First-principles data

* EuSe (europium monoselenide) [Fm-3m]: PW91 magnetization M 3.48 Bohr magnetons per atom [measured: saturation moment per atom 3.35 μB (NaCl type, 0 K, ferromagnetic state in applied field)]
* ordered InSe0.5S0.5 [R3m], isolated sheet, 3L: r2SCAN+D3(BJ) (remark: doubtful) E_vac − E_CBM 4.50 eV
* lautite (CuAsS) [Pnma], (001) surface, 8.1 Å film: PET-OMat-S (machine-learned potential) γ_surf 0.91 J/m2
* Hf4CN3 [Pm-3m], neutral hafnium-site vacancy (next to 6 N), periodic cell with 32 atoms: DFT (PBEsol) density of states within about 0.4 eV of the Fermi energy 0.215 states/eV per atom
* Mn3NiF8 [P2/m], neutral nickel-on-manganese antisite (site 2 of 2), periodic cell with 24 atoms: DFT (PBE) total magnetic moment per cell 9 Bohr magnetons, largest single-site spin moment (m_max) 4.863 Bohr magnetons
* ordered YSc2.5In0.5N4 [Cmmm]: PET-OMat-S (machine-learned potential) polycrystalline shear modulus in the Voigt-Reuss-Hill approximation 120.9 GPa, modulus of elasticity (Hill average) 295.1 GPa, Voigt-Reuss-Hill Poisson ratio ν_VRH 0.220
* InGaAl4N6 [R3]: PET-OMAD-S+D3(BJ) (machine-learned potential) average volume per atom 11.2 Å³ per atom
* α-trizinc diphosphide, neutral hydrogen interstitial defect, P-rich limit, 40-atom supercell: DFT (PBE) defect formation energy 1.11 eV
* RhPb2 [I4/mcm]: PET-OMAD-S (machine-learned potential) enthalpy of formation -0.08 eV/atom
* ordered Ga0.75Al0.25As [P3m1], (11-20) surface plane, 10.0-Å-thick slab: DFT (PBEsol) ⟨dNN⟩ 2.442 Å, slab thickness between the outermost nuclei 8.441 Å, shortest interatomic distance 2.407 Å
* Rh2S3 (dirhodium trisulfide), (0001) slab, thickness ≈ 8 Å, Ir substituted for the outermost Rh: WC E_vac − E_CBM 5.18 eV
* Mg2ZnCd3O6 [Cm]: DFT-LDA direction-averaged hole mass mh (harmonic mean) 0.504 m_e, ΔH_mix relative to MgZn2O3 (Cm) and MgCd2O3 (Cm) -4.577 meV/atom
* Al4GeO8 [C2/m], (001) surface plane, 7.6-Å-thick slab: r2SCAN meta-GGA ionization potential (IP) 6.87 eV
* ZrMoN2 [P3m1], neutral nitrogen-site vacancy, -0.5% biaxial strain in the (0001) plane of the ordered structure, 36-atom supercell: DFT (PBEsol) density of states within about 0.4 eV of the Fermi energy 0.426 states/eV per atom
* Rb2SiF6 (rubidium silicofluoride) [Fm-3m], (110) surface plane, 9.2-Å-thick slab: HSE06@PBE ionization potential (IP) 9.88 eV
* GeSiCSn [P3m1], carbon-site boron, ε_biaxial = -3%, strain plane (0001) in the ordered-cell basis, B doping level 25%: r2SCAN meta-GGA density of states within about 0.4 eV of the Fermi energy 0.097 states/eV per atom